IrAl in Pm-3m, free-standing 0.78 nm thick (111) film, 9 atomic layers, both faces Al-terminated, 300 K, current along [1-21] by PBEsol + non-self-consistent spin-orbit coupling on rescaled r2SCAN geometries (remark: not checked against measurements) => conductance per unit width in the ballistic limit (Fermi energy shifted by -0.2 eV) 5.16 G₀/nm, conductance per unit width in the ballistic limit (Fermi energy shifted by -0.1 eV) 4.90 G₀/nm, conductance per unit width in the ballistic limit (Fermi energy shifted by +0.1 eV) 5.50 G₀/nm, conductance per unit width in the ballistic limit (Fermi energy shifted by +0.2 eV) 5.75 G₀/nm
cubic Al-Sc compound Al3Sc in Pm-3m, isolated 1.42 nm thick (111) slab, number of atomic layers: 6, T: 300 K, transport axis: [1-21] by PBEsol on rescaled r2SCAN geometries (remark: not checked against measurements) => conductance per unit width in the ballistic limit (Fermi energy shifted by -0.2 eV) 8.70 G₀/nm, conductance per unit width in the ballistic limit (Fermi energy shifted by -0.1 eV) 7.30 G₀/nm, conductance per unit width in the ballistic limit (Fermi energy shifted by +0.1 eV) 7.12 G₀/nm, conductance per unit width in the ballistic limit (Fermi energy shifted by +0.2 eV) 6.69 G₀/nm